Computed values

Mn3FePd4 [P2/m], -0.5% biaxial strain in the (001) plane by vdW-DF2 → magnetic moment 1.9 μB per atom
BaPbI [R-3m, #166] by r2SCAN+D3(BJ) → formation energy -1.4 eV per atom